| crystal | space group | case | functional | remark | result |
|---|---|---|---|---|---|
| SiF₄ | I4̄3m | pressure: 2 GPa | r2SCAN+D3(BJ) | doubtful | cell length a 5.048 Å |
| Ti₆Fe₂Co₃Ir | I4mm | - | GGA-PBEsol | - | cell length a 4.182 Å; lattice parameter c 17.84 Å; D_calc 8.174 g/cm³; avg. NN distance r_NN 2.549 Å; shortest Ir–neighbor distance in the first coordination shell 2.598 Å; longest center-to-vertex distance in the Ir coordination polyhedron 2.614 Å |